Computed values

[r2SCAN + T-matrix and Boltzmann transport] zinc blende Ge0.5Si0.5 (F-43m, No. 216), erbium-for-silicon substitution, 1×10²⁰ cm⁻³ of off-center erbium in the +1 charge state, ordered host model, no scattering by free electrons or holes (remark: this method missed its lab check on dopants that give free carriers; rough, as its electronic state depends on the k-points; the real, disordered material conducts heat much less well; sensitive to a small gap between the defect's levels): κph at T = 200 K = 33.5 W/mK, κph at T = 400 K = 21.6 W/mK, κph at T = 600 K = 17.4 W/mK
[HSE06 (partly with r2SCAN force constants) + T-matrix and Boltzmann transport] 4H-SiC, gallium-for-carbon substitution, 4H structure, defect on C_h with net charge +1 and 2 unpaired electrons, carrier scattering not included, 1e20 defects per cm³, mean over crystal directions (remark: the same calculation in r2SCAN missed its lab check on dopants that give free carriers; the defect's scattering is probably a little low; leaves out scattering by the defect's spin or reorientation; from a small supercell, whose images affect the defect strongly): κph at T = 200 K = 225 W/mK, κph at T = 400 K = 112 W/mK, κph at T = 600 K = 79.5 W/mK
[HSE06 (partly with r2SCAN force constants) + T-matrix and Boltzmann transport] c-BP, ruthenium-for-boron substitution, charge +1, defect conc. 1E20 cm-3, w/o free-carrier scattering (remark: the same calculation in r2SCAN missed its lab check on dopants that give free carriers; from a small supercell, whose images affect the defect strongly): κph at T = 200 K = 233 W/mK, κph at T = 400 K = 128 W/mK, κph at T = 600 K = 94.3 W/mK
[PBEsol (partly with r2SCAN force constants) + T-matrix and Boltzmann transport] wurtzite GaN (P63mc), interstitial Cu, charge +1, no free-carrier scattering, 1e20 defects/cm³, averaged over directions (remark: the same calculation in r2SCAN missed its lab check on dopants that give free carriers; the defect's scattering is probably a little low): κph at T = 200 K = 153 W/mK, κph at T = 400 K = 81.0 W/mK, κph at T = 600 K = 57.8 W/mK
[HSE06 (partly with r2SCAN force constants) + T-matrix and Boltzmann transport] ZB GaAs, sodium in an interstitial position, charge +1, defect conc. 1E20 cm-3, w/o free-carrier scattering (remark: the same calculation in r2SCAN missed its lab check on dopants that give free carriers; the defect's scattering is probably a little low): κph at T = 200 K = 50.7 W/mK, κph at T = 400 K = 26.0 W/mK, κph at T = 600 K = 17.4 W/mK
[HSE06 (partly with r2SCAN force constants) + T-matrix and Boltzmann transport] zinc blende InP (F-43m, No. 216), lead-for-indium substitution, charge +1, defect conc. 1E20 cm-3, w/o free-carrier scattering (remark: the same calculation in r2SCAN missed its lab check on dopants that give free carriers; the defect's scattering is probably a little low): κph at T = 200 K = 43.9 W/mK, κph at T = 400 K = 24.6 W/mK, κph at T = 600 K = 17.0 W/mK
[PBEsol (partly with r2SCAN force constants) + T-matrix and Boltzmann transport] bixbyite In2O3 (Ia-3), interstitial Fe, charge +3, 5 unpaired electrons, no free-carrier scattering, 1e20 defects/cm³ (remark: the same calculation in r2SCAN missed its lab check on dopants that give free carriers; the defect's scattering is probably a little low; leaves out scattering by the defect's spin or reorientation; rough, as an atom is too loosely held to be harmonic): κph at T = 200 K = 7.33 W/mK, κph at T = 400 K = 5.00 W/mK, κph at T = 600 K = 3.95 W/mK
[r2SCAN + T-matrix and Boltzmann transport] wurtzite AlN, tin-for-aluminum substitution, q = -1, defect density 1×10²⁰ cm⁻³, without phonon-carrier scattering, orientational average (remark: this method missed its lab check on dopants that give free carriers; the defect's scattering is probably a little low): κph at T = 200 K = 118 W/mK, κph at T = 400 K = 80.5 W/mK, κph at T = 600 K = 62.1 W/mK
[PBEsol (partly with r2SCAN force constants) + T-matrix and Boltzmann transport] zinc blende GaSb, tellurium-for-antimony substitution, charge +1, defect conc. 1E20 cm-3, w/o free-carrier scattering (remark: the same calculation in r2SCAN missed its lab check on dopants that give free carriers; the defect's scattering is probably a little low; the host's gap nearly or wholly closes in this functional): κph at T = 200 K = 41.5 W/mK, κph at T = 400 K = 18.9 W/mK, κph at T = 600 K = 11.3 W/mK
[r2SCAN + T-matrix and Boltzmann transport] zinc-blende GaP (F-43m), interstitial O, charge -2, no free-carrier scattering, 1e20 defects/cm³ (remark: this method missed its lab check on dopants that give free carriers; the defect's scattering is probably a little low): κph at T = 200 K = 56.6 W/mK, κph at T = 400 K = 31.3 W/mK, κph at T = 600 K = 22.5 W/mK
[PBEsol (partly with r2SCAN force constants) + T-matrix and Boltzmann transport] rutile SnO2 (P42/mnm), Mg on Sn's site, charge -2, no free-carrier scattering, 1e20 defects/cm³, averaged over directions (remark: the same calculation in r2SCAN missed its lab check on dopants that give free carriers; the defect's scattering is probably a little low): κph at T = 200 K = 46.6 W/mK, κph at T = 400 K = 22.9 W/mK, κph at T = 600 K = 15.2 W/mK
[r2SCAN + T-matrix and Boltzmann transport] Ge-I, boron in an interstitial position, charge +1, defect conc. 1E20 cm-3, w/o free-carrier scattering (remark: this method missed its lab check on dopants that give free carriers): κph at T = 200 K = 61.9 W/mK, κph at T = 400 K = 31.7 W/mK, κph at T = 600 K = 21.7 W/mK
[PBEsol (partly with r2SCAN force constants) + T-matrix and Boltzmann transport] BN (F-43m), C on N's site, charge -1, no free-carrier scattering, 1e20 defects/cm³ (remark: the same calculation in r2SCAN missed its lab check on dopants that give free carriers; the defect's scattering is probably a little low): κph at T = 200 K = 1690 W/mK, κph at T = 400 K = 626 W/mK, κph at T = 600 K = 436 W/mK
[r2SCAN + T-matrix and Boltzmann transport] zinc indium gallium oxide (ZnInGaO4) (R3m, No. 160), titanium-for-gallium substitution, ordered cell, q = +1, no phonon-electron scattering, n_def = 1e20 cm⁻³, isotropic average (remark: this method missed its lab check on dopants that give free carriers; the defect's scattering is probably a little low; the real, disordered material conducts heat much less well): κph at T = 200 K = 41.6 W/mK, κph at T = 400 K = 16.9 W/mK, κph at T = 600 K = 10.6 W/mK
[PBEsol (partly with r2SCAN force constants) + T-matrix and Boltzmann transport] cubic AlSb, germanium-for-antimony substitution, charge -1, defect conc. 1E20 cm-3, w/o free-carrier scattering (remark: the same calculation in r2SCAN missed its lab check on dopants that give free carriers; the defect's scattering is probably a little low): κph at T = 200 K = 50.3 W/mK, κph at T = 400 K = 23.9 W/mK, κph at T = 600 K = 15.0 W/mK
[PBEsol (partly with r2SCAN force constants) + T-matrix and Boltzmann transport] zinc blende InAs, magnesium-for-indium substitution, charge -1, defect conc. 1E20 cm-3, w/o free-carrier scattering (remark: the same calculation in r2SCAN missed its lab check on dopants that give free carriers; the defect's scattering is probably a little low; the change in the bonds probably reaches beyond the atoms calculated; the host's gap nearly or wholly closes in this functional): κph at T = 200 K = 21.9 W/mK, κph at T = 400 K = 10.9 W/mK, κph at T = 600 K = 7.00 W/mK
[HSE06 (partly with r2SCAN force constants) + T-matrix and Boltzmann transport] cubic BAs (F-43m), N on As's site, charge -1, 1 unpaired electron, N relaxed off the site, no free-carrier scattering, 1e20 defects/cm³ (remark: the same calculation in r2SCAN missed its lab check on dopants that give free carriers; leaves out scattering by the defect's spin or reorientation; from a small supercell, whose images affect the defect strongly): κph at T = 200 K = 204 W/mK, κph at T = 400 K = 125 W/mK, κph at T = 600 K = 101 W/mK
[PBEsol (partly with r2SCAN force constants) + T-matrix and Boltzmann transport] B4 ZnO, gold-for-zinc substitution, off-centre Au configuration, q = -1, n_def = 1 × 10^20 cm^-3, phonon–electron scattering omitted, directional avg. (remark: the same calculation in r2SCAN missed its lab check on dopants that give free carriers; the defect's scattering is probably a little low): κph at T = 200 K = 31.1 W/mK, κph at T = 400 K = 17.8 W/mK, κph at T = 600 K = 12.3 W/mK
[r2SCAN + T-matrix and Boltzmann transport] rock salt MgO, arsenic-for-magnesium substitution, charge +1, defect conc. 1E20 cm-3, w/o free-carrier scattering (remark: this method missed its lab check on dopants that give free carriers; the defect's scattering is probably a little low): κph at T = 200 K = 63.6 W/mK, κph at T = 400 K = 32.7 W/mK, κph at T = 600 K = 21.4 W/mK
[PBEsol (partly with r2SCAN force constants) + T-matrix and Boltzmann transport] diamond (C), palladium at a substitutional site, charge +2, defect conc. 1E20 cm-3, w/o free-carrier scattering (remark: the same calculation in r2SCAN missed its lab check on dopants that give free carriers; from a small supercell, whose images affect the defect strongly): κph at T = 200 K = 716 W/mK, κph at T = 400 K = 491 W/mK, κph at T = 600 K = 426 W/mK
[PBEsol (partly with r2SCAN force constants) + T-matrix and Boltzmann transport] baddeleyite (ZrO2), zinc-for-zirconium substitution, q = -2, defect density 1×10²⁰ cm⁻³, without phonon-carrier scattering, orientational average (remark: the same calculation in r2SCAN missed its lab check on dopants that give free carriers; the defect's scattering is probably a little low; the host's anharmonic force constants fit less well than usual): κph at T = 200 K = 11.9 W/mK, κph at T = 400 K = 6.64 W/mK, κph at T = 600 K = 4.82 W/mK
[PBEsol (partly with r2SCAN force constants) + T-matrix and Boltzmann transport] wurtzite InN, magnesium-for-indium substitution, q = -1, defect density 1×10²⁰ cm⁻³, without phonon-carrier scattering, orientational average (remark: the same calculation in r2SCAN missed its lab check on dopants that give free carriers; the defect's scattering is probably a little low; the host's gap nearly or wholly closes in this functional): κph at T = 200 K = 96.9 W/mK, κph at T = 400 K = 49.1 W/mK, κph at T = 600 K = 33.0 W/mK
[r2SCAN + T-matrix and Boltzmann transport] α-Ga2O3, fluorine-for-oxygen substitution, q = +1, defect density 1×10²⁰ cm⁻³, without phonon-carrier scattering, orientational average (remark: this method missed its lab check on dopants that give free carriers; the defect's scattering is probably a little low): κph at T = 200 K = 26.8 W/mK, κph at T = 400 K = 11.4 W/mK, κph at T = 600 K = 7.42 W/mK
[PBEsol (partly with r2SCAN force constants) + T-matrix and Boltzmann transport] alpha-Al2O3 (R-3c, No. 167), phosphorus-for-aluminum substitution, q = +2, defect density 1×10²⁰ cm⁻³, without phonon-carrier scattering, orientational average (remark: the same calculation in r2SCAN missed its lab check on dopants that give free carriers; the defect's scattering is probably a little low): κph at T = 200 K = 59.6 W/mK, κph at T = 400 K = 23.1 W/mK, κph at T = 600 K = 15.1 W/mK